Relaxed structures from a DFT study of the Te vacancy at the Cd core of the 30° Shockley partial in CdTe (F-43m)

They can include metastable forms and reference structures, such as a clean host or a free molecule. Learned potentials proposed many of the starting structures, and made any amorphous part.

The defect in the perfect supercell (Cd288Te287, charge +2), relaxed in r2SCAN:
575
Lattice="24.0947 -22.7167 0 24.0947 22.7167 0 0 0 18.5481" pbc="T T T"
Te 24.096 -19.877 0
Cd 26.778 -18.931 -0.001
Te 18.741 -16.078 -0.001
Te 26.768 -16.093 -0.001
Cd 29.445 -15.153 -0.001
Cd 21.423 -15.134 -0.001
Te 21.416 -12.3 -0.002
Te 29.438 -12.31 -0.001
Cd 24.092 -11.356 -0.002
Cd 32.109 -11.378 0.006
Cd 16.065 -11.349 -0.002
Te 32.111 -8.528 -0.002
Cd 26.761 -7.574 -0.002
Cd 21.413 -3.785 -0.001
Cd 29.424 -3.78 -0.001
Te 21.417 -0.947 -0.002
Te 29.437 -0.946 0
Cd 32.092 0.025 0.029
Te 8.032 2.838 -0.002
Te 32.123 2.852 0
Te 40.161 2.859 -0.002
Cd 10.711 3.777 -0.001
Cd 26.769 3.787 -0.001
Cd 34.791 3.81 -0.001
Cd 42.847 3.811 0.005
Te 10.709 6.622 -0.001
Te 26.776 6.624 -0.002
Cd 21.427 7.553 0
Cd 37.482 7.586 -0.002
Te 21.431 10.399 0.003
Cd 16.086 11.292 0.032
Cd 32.131 11.364 -0.002
Te 24.112 14.191 0.003
Te 32.131 14.2 -0.002
Cd 26.795 15.143 0.001
Cd 21.484 18.93 0.033
Cd 34.781 -7.627 0.063
Te 42.867 -4.766 0.059
Cd 40.2 0.042 0.064
Te 16.105 14.176 0.059
Cd 37.126 -3.535 0.598
Cd 22.771 -18.917 2.318
Te 22.757 -16.084 2.317
Te 30.783 -16.096 2.317
Cd 17.407 -15.127 2.32
Cd 25.436 -15.142 2.318
Te 17.403 -12.295 2.317
Te 25.427 -12.305 2.317
Te 33.455 -12.318 2.318
Cd 20.08 -11.35 2.317
Cd 28.101 -11.365 2.319
Cd 12.05 -11.35 2.316
Te 12.05 -8.514 2.316
Te 20.077 -8.514 2.316
Te 28.1 -8.524 2.316
Cd 14.726 -7.567 2.316
Cd 22.751 -7.57 2.316
Cd 30.767 -7.584 2.325
Te 6.697 -4.731 2.315
Te 14.725 -4.73 2.316
Te 22.753 -4.732 2.316
Te 30.754 -4.742 2.321
Cd 9.376 -3.785 2.316
Cd 17.401 -3.785 2.316
Cd 25.424 -3.785 2.318
Cd 33.399 -3.787 2.345
Te 33.472 -0.95 2.314
Te 1.342 -0.945 2.315
Te 9.372 -0.946 2.316
Te 17.402 -0.946 2.316
Te 25.429 -0.947 2.317
Cd 4.025 0.002 2.315
Cd 12.05 -0.004 2.317
Cd 20.078 -0.003 2.316
Cd 28.096 0.004 2.322
Cd 44.225 0.028 2.324
Cd 36.122 0.065 2.344
Te 4.017 2.839 2.317
Te 12.048 2.837 2.317
Te 20.081 2.838 2.315
Te 28.111 2.84 2.317
Te 36.142 2.877 2.321
Te 44.181 2.854 2.318
Cd 6.696 3.779 2.317
Cd 14.724 3.776 2.316
Cd 22.757 3.779 2.317
Cd 30.78 3.798 2.322
Cd 38.825 3.813 2.325
Te 14.725 6.622 2.315
Te 22.763 6.62 2.319
Te 30.79 6.631 2.317
Te 38.823 6.64 2.316
Cd 17.408 7.536 2.32
Cd 9.364 7.552 2.318
Cd 25.44 7.568 2.317
Cd 33.464 7.582 2.318
Te 17.422 10.387 2.338
Te 25.442 10.408 2.317
Te 33.469 10.416 2.316
Cd 12.039 11.3 2.324
Cd 20.1 11.338 2.321
Cd 28.121 11.356 2.316
Te 20.094 14.188 2.325
Te 28.12 14.196 2.319
Cd 22.783 15.133 2.32
Cd 30.799 15.147 2.317
Te 22.786 17.974 2.338
Cd 25.47 18.937 2.32
Te 36.121 -8.557 2.351
Cd 38.769 -7.627 2.359
Te 38.865 -4.765 2.357
Cd 41.531 -3.721 2.36
Te 41.525 -0.914 2.35
Te 24.099 -19.874 4.635
Cd 26.78 -18.928 4.636
Te 18.742 -16.083 4.635
Te 26.771 -16.091 4.636
Cd 29.448 -15.15 4.636
Cd 21.421 -15.136 4.637
Te 13.388 -12.296 4.635
Te 21.415 -12.3 4.636
Te 29.444 -12.309 4.635
Cd 24.091 -11.356 4.636
Cd 32.116 -11.372 4.639
Cd 16.064 -11.348 4.636
Te 16.063 -8.513 4.635
Te 24.089 -8.518 4.634
Te 32.114 -8.527 4.638
Cd 10.714 -7.568 4.635
Cd 18.739 -7.567 4.635
Cd 26.76 -7.573 4.635
Te 10.711 -4.731 4.634
Te 18.738 -4.73 4.635
Te 26.763 -4.734 4.637
Te 34.806 -4.733 4.628
Te 42.852 -4.739 4.639
Cd 5.37 -3.785 4.636
Cd 13.389 -3.785 4.635
Cd 21.412 -3.786 4.634
Cd 29.427 -3.78 4.649
Te 5.358 -0.947 4.633
Te 13.387 -0.946 4.635
Te 21.417 -0.947 4.635
Te 29.45 -0.945 4.634
Te 37.483 -0.948 4.628
Te 45.526 -0.944 4.641
Cd 0.022 0.008 4.638
Cd 8.037 -0.003 4.635
Cd 16.063 -0.004 4.635
Cd 24.09 -0.001 4.637
Cd 32.119 0.006 4.636
Te 8.032 2.838 4.636
Te 16.065 2.837 4.633
Te 24.097 2.837 4.635
Te 32.127 2.839 4.634
Te 40.162 2.856 4.638
Cd 10.71 3.776 4.636
Cd 18.743 3.772 4.636
Cd 26.77 3.786 4.635
Cd 34.792 3.807 4.649
Cd 42.844 3.803 4.639
Te 10.708 6.62 4.635
Te 18.749 6.616 4.639
Te 26.777 6.624 4.635
Te 34.805 6.637 4.637
Cd 13.386 7.549 4.638
Cd 21.425 7.561 4.636
Cd 29.452 7.575 4.637
Cd 37.48 7.588 4.635
Te 13.389 10.397 4.641
Te 21.43 10.405 4.639
Te 29.456 10.412 4.635
Cd 16.063 11.333 4.642
Cd 24.111 11.349 4.637
Cd 32.132 11.364 4.633
Te 16.074 14.185 4.639
Te 24.106 14.191 4.639
Te 32.132 14.201 4.635
Cd 18.753 15.135 4.639
Cd 26.787 15.143 4.636
Te 26.784 17.981 4.639
Cd 21.443 18.939 4.642
Cd 34.772 -7.572 4.664
Cd 37.478 -3.784 4.677
Cd 40.148 0.031 4.663
Cd 22.769 -18.92 6.953
Te 22.757 -16.086 6.954
Te 30.786 -16.094 6.954
Cd 17.406 -15.131 6.953
Cd 25.435 -15.142 6.954
Te 17.402 -12.297 6.954
Te 25.43 -12.304 6.953
Te 33.46 -12.314 6.953
Cd 20.078 -11.351 6.954
Cd 28.104 -11.363 6.953
Cd 12.05 -11.349 6.953
Te 12.05 -8.514 6.954
Te 20.077 -8.515 6.953
Te 28.099 -8.523 6.953
Te 36.142 -8.531 6.952
Cd 14.727 -7.566 6.953
Cd 22.751 -7.57 6.953
Cd 30.764 -7.576 6.953
Cd 38.814 -7.595 6.952
Te 6.701 -4.733 6.953
Te 14.725 -4.729 6.953
Te 22.749 -4.732 6.953
Te 30.789 -4.736 6.953
Te 38.845 -4.75 6.951
Cd 9.379 -3.785 6.953
Cd 17.401 -3.785 6.953
Cd 25.419 -3.784 6.953
Cd 33.455 -3.78 6.951
Cd 41.517 -3.773 6.952
Te 1.35 -0.947 6.953
Te 9.371 -0.946 6.954
Te 17.401 -0.945 6.954
Te 25.435 -0.947 6.953
Te 33.467 -0.947 6.952
Te 41.508 -0.942 6.952
Cd 4.031 0.002 6.953
Cd 12.049 -0.004 6.954
Cd 20.078 -0.007 6.954
Cd 28.106 0.005 6.952
Cd 36.134 0.009 6.95
Cd 44.19 0.019 6.953
Te 4.018 2.84 6.954
Te 12.048 2.837 6.954
Te 20.083 2.834 6.953
Te 28.111 2.84 6.952
Te 36.148 2.841 6.952
Te 44.181 2.849 6.953
Cd 6.696 3.781 6.954
Cd 14.727 3.771 6.953
Cd 22.757 3.781 6.953
Cd 30.783 3.789 6.952
Cd 38.817 3.812 6.952
Te 14.729 6.616 6.953
Te 22.763 6.622 6.953
Te 30.792 6.625 6.953
Te 38.821 6.64 6.953
Cd 9.367 7.557 6.953
Cd 17.405 7.555 6.953
Cd 25.44 7.566 6.953
Cd 33.462 7.587 6.953
Te 17.411 10.403 6.953
Te 25.445 10.406 6.953
Te 33.468 10.42 6.953
Cd 12.036 11.337 6.953
Cd 20.089 11.346 6.953
Cd 28.122 11.358 6.953
Te 20.088 14.193 6.952
Te 28.118 14.196 6.953
Cd 22.773 15.14 6.953
Cd 30.797 15.146 6.954
Te 22.768 17.98 6.953
Cd 25.452 18.934 6.954
Cd 34.772 -7.572 9.241
Cd 37.477 -3.782 9.224
Cd 40.148 0.031 9.241
Te 24.099 -19.874 9.271
Cd 26.78 -18.928 9.271
Te 18.742 -16.082 9.271
Te 26.771 -16.091 9.272
Cd 29.447 -15.15 9.271
Cd 21.421 -15.136 9.271
Te 13.388 -12.297 9.272
Te 21.415 -12.3 9.272
Te 29.444 -12.309 9.271
Cd 24.091 -11.356 9.271
Cd 32.116 -11.372 9.267
Cd 16.064 -11.348 9.271
Te 16.064 -8.513 9.272
Te 24.089 -8.518 9.272
Te 32.114 -8.527 9.267
Cd 10.714 -7.568 9.272
Cd 18.739 -7.568 9.272
Cd 26.76 -7.573 9.271
Te 10.711 -4.731 9.273
Te 18.738 -4.73 9.272
Te 26.762 -4.734 9.269
Te 34.805 -4.732 9.275
Te 42.851 -4.738 9.266
Cd 5.37 -3.785 9.271
Cd 13.388 -3.785 9.272
Cd 21.412 -3.786 9.273
Cd 29.426 -3.781 9.256
Te 5.358 -0.947 9.274
Te 13.386 -0.946 9.272
Te 21.417 -0.947 9.273
Te 29.45 -0.946 9.271
Te 37.482 -0.947 9.274
Te 45.527 -0.944 9.265
Cd 0.022 0.008 9.268
Cd 8.037 -0.002 9.273
Cd 16.063 -0.005 9.273
Cd 24.09 -0.001 9.269
Cd 32.118 0.006 9.266
Te 8.032 2.838 9.272
Te 16.065 2.837 9.274
Te 24.097 2.837 9.27
Te 32.128 2.839 9.271
Te 40.162 2.856 9.267
Cd 10.71 3.776 9.272
Cd 18.743 3.772 9.27
Cd 26.77 3.786 9.27
Cd 34.792 3.807 9.255
Cd 42.844 3.803 9.267
Te 10.708 6.62 9.271
Te 18.748 6.616 9.267
Te 26.777 6.624 9.271
Te 34.805 6.637 9.269
Cd 13.386 7.548 9.268
Cd 21.425 7.56 9.27
Cd 29.451 7.575 9.269
Cd 37.481 7.587 9.271
Te 13.389 10.397 9.265
Te 21.43 10.405 9.267
Te 29.456 10.412 9.271
Cd 16.063 11.333 9.264
Cd 24.111 11.349 9.269
Cd 32.131 11.364 9.272
Te 16.074 14.185 9.266
Te 24.106 14.191 9.267
Te 32.132 14.2 9.272
Cd 18.753 15.135 9.266
Cd 26.787 15.143 9.271
Te 26.785 17.982 9.268
Cd 21.442 18.939 9.265
Cd 38.768 -7.625 11.545
Te 38.863 -4.764 11.545
Cd 41.529 -3.72 11.544
Cd 22.771 -18.917 11.588
Te 22.757 -16.084 11.59
Te 30.783 -16.096 11.59
Cd 17.407 -15.127 11.587
Cd 25.436 -15.142 11.59
Te 17.403 -12.295 11.59
Te 25.428 -12.305 11.59
Te 33.455 -12.318 11.587
Cd 20.08 -11.35 11.59
Cd 28.101 -11.365 11.586
Cd 12.05 -11.35 11.591
Te 36.121 -8.557 11.553
Te 12.05 -8.514 11.591
Te 20.077 -8.514 11.591
Te 28.1 -8.524 11.59
Cd 14.726 -7.567 11.59
Cd 22.751 -7.57 11.59
Cd 30.767 -7.585 11.581
Te 6.697 -4.732 11.592
Te 14.725 -4.73 11.591
Te 22.753 -4.732 11.59
Te 30.753 -4.743 11.584
Cd 9.376 -3.785 11.591
Cd 17.401 -3.785 11.591
Cd 25.424 -3.785 11.588
Cd 33.397 -3.786 11.558
Te 1.342 -0.945 11.592
Te 9.372 -0.946 11.591
Te 17.402 -0.946 11.591
Te 25.429 -0.947 11.589
Te 33.471 -0.95 11.589
Te 41.525 -0.914 11.554
Cd 4.025 0.002 11.591
Cd 12.05 -0.005 11.591
Cd 20.078 -0.003 11.591
Cd 28.096 0.004 11.582
Cd 44.225 0.028 11.582
Cd 36.12 0.065 11.556
Te 4.017 2.839 11.59
Te 12.048 2.837 11.591
Te 20.081 2.838 11.591
Te 28.112 2.84 11.588
Te 36.142 2.877 11.584
Te 44.181 2.854 11.587
Cd 6.696 3.779 11.591
Cd 14.725 3.776 11.591
Cd 22.757 3.779 11.588
Cd 30.78 3.798 11.582
Cd 38.825 3.813 11.58
Te 14.725 6.622 11.591
Te 22.764 6.62 11.587
Te 30.79 6.631 11.588
Te 38.823 6.64 11.59
Cd 17.408 7.537 11.586
Cd 9.364 7.552 11.588
Cd 25.44 7.568 11.589
Cd 33.465 7.582 11.588
Te 17.422 10.388 11.567
Te 25.442 10.408 11.589
Te 33.469 10.416 11.59
Cd 12.039 11.3 11.582
Cd 20.101 11.338 11.585
Cd 28.121 11.356 11.589
Te 20.094 14.188 11.58
Te 28.12 14.196 11.588
Cd 22.783 15.133 11.585
Cd 30.799 15.147 11.59
Te 22.786 17.974 11.569
Cd 25.469 18.937 11.587
Cd 37.125 -3.534 13.305
Cd 34.781 -7.625 13.84
Te 42.867 -4.766 13.844
Cd 40.2 0.041 13.84
Te 16.104 14.177 13.845
Te 24.096 -19.877 13.907
Cd 26.778 -18.931 13.908
Te 18.741 -16.078 13.907
Te 26.769 -16.093 13.909
Cd 29.446 -15.153 13.908
Cd 21.422 -15.134 13.908
Te 13.388 -12.298 13.909
Te 21.416 -12.3 13.909
Te 29.439 -12.31 13.907
Cd 24.092 -11.356 13.908
Cd 32.109 -11.378 13.9
Cd 16.065 -11.349 13.909
Te 16.063 -8.514 13.909
Te 24.09 -8.518 13.909
Te 32.111 -8.528 13.907
Cd 10.714 -7.568 13.909
Cd 18.739 -7.568 13.909
Cd 26.761 -7.574 13.908
Te 34.733 -4.764 13.916
Te 10.712 -4.73 13.909
Te 18.739 -4.73 13.909
Te 26.761 -4.735 13.91
Cd 5.366 -3.785 13.911
Cd 13.389 -3.785 13.909
Cd 21.413 -3.785 13.908
Cd 29.423 -3.78 13.907
Te 45.512 -0.95 13.914
Te 5.357 -0.947 13.909
Te 13.387 -0.945 13.91
Te 21.417 -0.947 13.909
Te 29.437 -0.945 13.905
Te 37.486 -0.869 13.915
Cd 0.014 0.005 13.91
Cd 8.037 -0.002 13.909
Cd 16.064 -0.003 13.909
Cd 24.09 0 13.908
Cd 32.092 0.025 13.876
Te 8.032 2.838 13.91
Te 16.065 2.839 13.909
Te 24.097 2.838 13.908
Te 32.123 2.852 13.905
Te 40.162 2.858 13.907
Cd 10.711 3.777 13.908
Cd 18.742 3.776 13.91
Cd 26.769 3.787 13.906
Cd 34.79 3.81 13.906
Cd 42.848 3.81 13.9
Te 10.709 6.622 13.907
Te 18.746 6.622 13.911
Te 26.777 6.625 13.908
Te 34.805 6.638 13.909
Cd 13.386 7.555 13.909
Cd 21.427 7.553 13.905
Cd 29.451 7.575 13.908
Cd 37.481 7.587 13.908
Te 13.39 10.411 13.913
Te 21.431 10.399 13.903
Te 29.455 10.412 13.908
Cd 16.086 11.293 13.873
Cd 24.112 11.347 13.909
Cd 32.131 11.364 13.908
Te 24.112 14.191 13.903
Te 32.131 14.2 13.909
Cd 18.816 15.09 13.928
Cd 26.795 15.143 13.906
Te 26.778 17.982 13.912
Cd 21.483 18.93 13.874
Cd 22.782 -18.912 16.228
Te 22.758 -16.081 16.228
Te 30.779 -16.099 16.228
Cd 17.405 -15.13 16.227
Cd 25.438 -15.14 16.228
Te 17.401 -12.298 16.228
Te 25.43 -12.302 16.227
Te 33.434 -12.327 16.227
Cd 20.079 -11.351 16.228
Cd 28.104 -11.363 16.227
Cd 12.05 -11.349 16.228
Te 12.05 -8.514 16.228
Te 20.077 -8.515 16.227
Te 28.104 -8.521 16.227
Te 36.069 -8.539 16.226
Cd 38.82 -8.325 16.226
Cd 14.726 -7.567 16.227
Cd 22.751 -7.57 16.227
Cd 30.77 -7.579 16.227
Te 6.698 -4.733 16.227
Te 14.726 -4.729 16.228
Te 22.75 -4.732 16.228
Te 30.771 -4.737 16.227
Cd 9.377 -3.785 16.227
Cd 17.402 -3.784 16.227
Cd 25.419 -3.784 16.228
Cd 33.4 -3.721 16.225
Cd 42.205 -3.536 16.225
Te 1.341 -0.948 16.227
Te 9.372 -0.946 16.228
Te 17.402 -0.945 16.228
Te 25.431 -0.946 16.227
Te 33.419 -0.914 16.226
Te 41.488 -0.871 16.226
Cd 4.025 -0.001 16.227
Cd 12.05 -0.003 16.228
Cd 20.078 -0.004 16.228
Cd 28.098 0.008 16.227
Cd 36.059 0.041 16.225
Cd 44.215 0.063 16.228
Te 4.013 2.837 16.228
Te 12.048 2.839 16.228
Te 20.082 2.837 16.227
Te 28.109 2.842 16.227
Te 36.142 2.858 16.227
Te 44.183 2.876 16.227
Cd 6.693 3.776 16.228
Cd 14.726 3.775 16.227
Cd 22.758 3.78 16.227
Cd 30.777 3.796 16.227
Cd 38.82 3.808 16.226
Te 14.727 6.622 16.227
Te 22.762 6.621 16.227
Te 30.79 6.629 16.227
Te 38.821 6.635 16.227
Cd 9.362 7.54 16.227
Cd 17.404 7.554 16.227
Cd 25.44 7.565 16.227
Cd 33.462 7.586 16.227
Te 17.402 10.41 16.227
Te 25.444 10.406 16.227
Te 33.468 10.419 16.227
Cd 12.003 11.294 16.227
Cd 20.098 11.303 16.227
Cd 28.122 11.357 16.227
Te 20.131 14.161 16.226
Te 28.119 14.196 16.227
Cd 22.815 15.146 16.227
Cd 30.798 15.146 16.228
Te 22.756 17.984 16.227
Cd 25.449 18.933 16.228
Te 13.388 -12.298 18.546
Te 16.063 -8.514 18.546
Te 24.09 -8.518 18.545
Cd 10.714 -7.568 18.546
Cd 18.739 -7.568 18.546
Te 34.733 -4.765 18.535
Te 10.711 -4.73 18.546
Te 18.739 -4.73 18.546
Te 26.761 -4.735 18.545
Cd 5.366 -3.785 18.544
Cd 13.388 -3.785 18.546
Te 45.512 -0.95 18.541
Te 5.357 -0.947 18.546
Te 13.387 -0.945 18.546
Te 37.488 -0.869 18.534
Cd 0.014 0.004 18.545
Cd 8.037 -0.002 18.546
Cd 16.064 -0.003 18.546
Cd 24.09 0 18.546
Te 16.065 2.839 18.546
Te 24.097 2.838 18.546
Cd 18.742 3.776 18.544
Te 18.746 6.622 18.543
Te 34.805 6.638 18.544
Cd 13.386 7.554 18.544
Cd 29.451 7.575 18.546
Te 13.389 10.411 18.541
Te 29.455 10.412 18.546
Cd 24.113 11.347 18.545
Cd 18.816 15.09 18.525
Te 26.779 17.982 18.544
